DFT results

Formula	Space group	Functional	Remark	Energy of mixing from Mg3ZnTe4 and Mg3ZnSe4 in the Cmmm structure [meV/atom]
orthorhombic Mg6Zn2Te7Se	Imm2	PET-OMAD-S (machine-learned potential)	doubtful: the cell and its end members may not have kept one structure	5.391
orthorhombic Mg3ZnTe2Se2	Cmmm	optB88-vdW	doubtful: it includes the strain energy of another functional's geometry	33.43